1. MgAl2O4 spinel, germanium dopant on an aluminum site (GeAl): r²SCAN with HSE06 band edges (remark: the host's gap may be too narrow; this method missed its lab check) trap level Et − Ev (+/-) 5.46 eV, trap depth Ec − Et (+/-) 1.72 eV
2. ceria (CeO2) [Fm-3m, #225], tantalum interstitial (Ta(i)): DD-RSH-CAM (remark: a lower state may be missing; spin-orbit coupling matters here, and is left out; less sure for a partly filled d or f shell; r2SCAN misplaces the host's 4f levels; an unsure finite-size correction; this method missed its lab check) trap level Et − Ev (5+/3+) 2.94 eV, trap depth Ec − Et (5+/3+) 2.20 eV
3. Al1 As1, boron dopant on an arsenic site (BAs): r²SCAN with HSE06 band edges + a polaron self-interaction correction (remark: may be too deep) trap level Et − Ev (-/2-) 0.98 eV, trap depth Ec − Et (-/2-) 1.11 eV
4. ferroelectric LiNbO3, nickel dopant on a lithium site (NiLi): r²SCAN with HSE06 band edges (remark: less sure for a partly filled d or f shell; the host's gap is unsure; this method missed its lab check) trap level Et − Ev (3+/+) 1.79 eV, trap depth Ec − Et (3+/+) 3.24 eV, trap level Et − Ev (+/-) 4.54 eV, trap depth Ec − Et (+/-) 0.49 eV
5. Al1 Sb1, tellurium dopant on an antimony site (TeSb): DFT-HSE06 (remark: a charge may not be stable; spin-orbit coupling matters here, and is left out; this method missed its lab check) trap level Et − Ev (+/-) 1.69 eV, trap depth Ec − Et (+/-) 0.07 eV
6. Ta_Mo with adjacent adsorbed H in monolayer 2H-MoSe2 without substrate: DFT-HSE06 (remark: the carrier is lower when delocalised; the same atoms are lower as another defect; such values missed their lab check) trap level Et − Ev (+/0) -0.30 eV, donor ionization energy (+/0) 2.28 eV, ε(+1/0) − E_vac -6.03 eV
7. polar orthorhombic HfO2 [Pca2_1, #29], silicon interstitial (Si(i)): DFT-HSE06 (remark: a lower state may be missing; the host's gap may be too narrow; this method missed its lab check) trap level Et − Ev (4+/2+) 3.87 eV, trap depth Ec − Et (4+/2+) 2.21 eV, trap level Et − Ev (2+/0) 4.51 eV, trap depth Ec − Et (2+/0) 1.57 eV, trap level Et − Ev (0/2-) 5.00 eV, trap depth Ec − Et (0/2-) 1.07 eV
8. an adatom of Cr on free-standing monolayer 2H-MoS2: r²SCAN+rVV10 (remark: such values missed their lab check) trap level Et − Ev (+/0) 1.20 eV, donor ionization energy (+/0) 0.57 eV, ε(+1/0) − E_vac -4.96 eV
9. CuAu-I ordered In0.5Ga0.5As, gallium-on-arsenic antisite (GaAs), total spin moment of 0 μB in the 0 charge state and 1 μB in the -1 charge state: DFT-HSE06 acceptor ionization energy (0/-) 0.60 eV, trap depth Ec − Et (0/-) 0.03 eV
10. Ge_i in amorphous SiO2, ensemble mean over amorphous models, lowest-energy site in each: DD-PBE0 on r²SCAN geometries (remark: not checked against measurements; a learned potential made the glass) trap level Et − Ev (2+/+) 4.89 eV, trap level Et − Ev (+/0) 5.73 eV
11. C [Fd-3m, #227], substitutional iridium (IrC), most stable geometry for each charge state: DFT-HSE06 trap level Et − Ev (+/0) 3.14 eV, ∂(ε(+1/0) − E_VBM)/∂P 3 meV/GPa, pressure derivative of the (+1/0) level depth below the conduction-band minimum 2 meV/GPa
12. tausonite (SrTiO3), cobalt dopant on a titanium site (CoTi): DFT-HSE06 (remark: less sure for a partly filled d or f shell; a charge may not be stable; the carriers may be the host's own; the host's gap is unsure; this method missed its lab check) trap level Et − Ev (3+/2+) 0.44 eV, trap depth Ec − Et (3+/2+) 2.89 eV
13. rutile (TiO2), carbon dopant on a titanium site (CTi): r²SCAN with HSE06 band edges (remark: the host's gap is unsure; the carriers probably lie mostly on the host's atoms) trap level Et − Ev (4+/0) 0.68 eV, trap depth Ec − Et (4+/0) 2.70 eV
14. Al1 N1, boron–hydrogen complex (B(Al)–H(i)), most stable geometry for each charge state: DD-r²SCAN (remark: not checked against measurements) trap level Et − Ev (+/-) 4.44 eV, ∂(ε(+1/-1) − E_VBM)/∂P 5 meV/GPa, pressure derivative of the (+1/-1) level depth below the conduction-band minimum 39 meV/GPa
15. Al_i in amorphous Si2N2O, ensemble mean over amorphous models, lowest-energy site in each: r²SCAN+rVV10 on r²SCAN geometries (remark: not checked against measurements; a learned potential made the glass; charge or spin leaves the guest in some cells; the guest binds to a flaw of the glass in some cells) trap level Et − Ev (+/0) 2.02 eV
16. rutile SnO2 [P42/mnm], Ba on Sn's site: G0W0@r²SCAN + r²SCAN relaxation energies (remark: the host's gap may be too narrow; the carriers probably lie mostly on the host's atoms; a doubtful quasiparticle; not converged with the cell's size; not checked against measurements) acceptor ionization energy (0/-) 1.01 eV
17. rutile GeO2 [P42/mnm], Al on Ge's site, in its lowest form at each charge: DD-r²SCAN (remark: not checked against measurements) acceptor ionization energy (0/-) 0.87 eV, ∂(ε(0/-1) − E_VBM)/∂P -6 meV/GPa, pressure derivative of the (0/-1) level depth below the conduction-band minimum 58 meV/GPa
18. 4H-SiC [P6_3mc, #186], vacancy on the silicon sublattice (VSi), at the k site of the Si sublattice, magnetization 3 μB (charge state -1) and 2 μB (charge state -2), metastable geometry in charge state -1: HISS (remark: this method missed its lab check) trap level Et − Ev (-/2-) 2.74 eV, trap depth Ec − Et (-/2-) 0.94 eV
19. ZnTe [F-43m], As on Zn's site: G0W0@r²SCAN + r²SCAN+rVV10 relaxation energies (remark: spin-orbit coupling matters here, and is left out; a charge may not be stable; not converged with the cell's size; not checked against measurements) trap level Et − Ev (+/0) 1.45 eV, acceptor ionization energy (0/-) 1.56 eV, trap level Et − Ev (-/3-) 2.44 eV; vs experiment: ZnTe (F-43m): defect level above the valence band 79 meV, or 0.079 eV (for As, acceptor)
20. Si, germanium interstitial (Ge(i)), total spin moment of 0 μB in the 0 charge state and 1 μB in the -1 charge state: DFT-r2SCAN (remark: one charge would lose its carrier to a band; this method missed its lab check) acceptor ionization energy (0/-) 0.82 eV, trap depth Ec − Et (0/-) -0.05 eV
21. Zn2SnO4 [P4122], B on Zn's site, on the 4a site with 6 O neighbours at a mean 2.13 Å: HSE06 + a hydrogenic model with r²SCAN's band mass (remark: the host's gap may be too narrow; this method missed its lab check) trap level Et − Ev (+/0) 3.30 eV, donor ionization energy (+/0) 0.03 eV
22. cadmium atom replacing tin in a free-standing 1T-SnSe2 monolayer: rev-vdW-DF2 (remark: such values missed their lab check) acceptor ionization energy (0/-) 0.70 eV, trap depth Ec − Et (0/-) 0.01 eV, ε(0/-1) − E_vac -5.48 eV, trap level Et − Ev (-/2-) 1.24 eV, trap depth Ec − Et (-/2-) -0.52 eV, ε(-1/-2) − E_vac -4.94 eV
23. α-BeO, phosphorus interstitial (P(i)): r²SCAN with HSE06 band edges (remark: a lower state may be missing; the guest may have taken a host atom's site; an unsure finite-size correction; the host's gap may be too narrow) trap level Et − Ev (3+/+) 3.80 eV, trap depth Ec − Et (3+/+) 5.77 eV, trap level Et − Ev (-/3-) 6.97 eV, trap depth Ec − Et (-/3-) 2.59 eV
24. cubic Y2O3 [Ia-3], interstitial F: r²SCAN with HSE06 band edges (remark: a lower state may be missing; the guest may have taken a host atom's site; the host's gap may be too narrow; the carriers probably lie mostly on the host's atoms) trap level Et − Ev (+/-) 1.09 eV, trap depth Ec − Et (+/-) 4.56 eV
25. Re_Mo in free-standing monolayer MoSi2N4: r²SCAN+rVV10 (remark: a shallow level, mostly set by the cell's size; depends on the cell's size; such values missed their lab check) trap level Et − Ev (+/0) 1.43 eV, donor ionization energy (+/0) 0.47 eV, ε(+1/0) − E_vac -4.04 eV
26. CaF2 [Fm-3m], W on Ca's site: DFT-HSE06 (remark: spin-orbit coupling matters here, and is left out; less sure for a partly filled d or f shell; the host's gap may be too narrow) trap level Et − Ev (3+/2+) 3.26 eV, trap depth Ec − Et (3+/2+) 6.18 eV, trap level Et − Ev (2+/+) 5.77 eV, trap depth Ec − Et (2+/+) 3.68 eV, trap level Et − Ev (+/0) 7.87 eV, donor ionization energy (+/0) 1.58 eV
27. B-Ta2O5 [C2/c], interstitial Ag: r²SCAN with HSE06 band edges (remark: a lower state may be missing; less sure for a partly filled d or f shell; an unsure finite-size correction; the carriers may be the host's own; a charge may not be stable; the host's gap is unsure) trap level Et − Ev (5+/4+) 0.46 eV, trap depth Ec − Et (5+/4+) 4.28 eV
28. free-standing 2H-MoTe2 monolayer with Cu at the Mo site: DFT-HSE06 (remark: such values missed their lab check) acceptor ionization energy (0/-) 0.86 eV, trap depth Ec − Et (0/-) 0.71 eV, ε(0/-1) − E_vac -4.36 eV
29. As1 Ga1, ruthenium interstitial (Ru(i)), most stable geometry for each charge state: DFT-r2SCAN trap level Et − Ev (2+/+) 0.11 eV, ∂(ε(+2/+1) − E_VBM)/∂P 0 meV/GPa, pressure derivative of the (+2/+1) level depth below the conduction-band minimum 110 meV/GPa
30. polar orthorhombic ZrO2, cobalt interstitial (Co(i)): G0W0@r²SCAN + r²SCAN relaxation energies (remark: a lower state may be missing; less sure for a partly filled d or f shell; the host's gap may be too narrow; not converged with the cell's size; not checked against measurements) trap level Et − Ev (3+/2+) 1.94 eV, acceptor ionization energy (0/-) 4.65 eV
31. Ga1 N1, rhodium dopant on a gallium site (RhGa), total spin moment of 0 μB in the +2 charge state and 1 μB in the +1 charge state: DFT-r2SCAN (remark: this method missed its lab check) trap level Et − Ev (2+/+) 0.52 eV, trap depth Ec − Et (2+/+) 1.85 eV
32. cross-layer V_S–P_S complex in freestanding single-layer 2H-WS2: r²SCAN+rVV10 + spin-orbit coupling (remark: such values missed their lab check) trap level Et − Ev (+/0) -0.36 eV, donor ionization energy (+/0) 2.07 eV, ε(+1/0) − E_vac -6.08 eV, acceptor ionization energy (0/-) 0.59 eV, trap depth Ec − Et (0/-) 1.12 eV, ε(0/-1) − E_vac -5.13 eV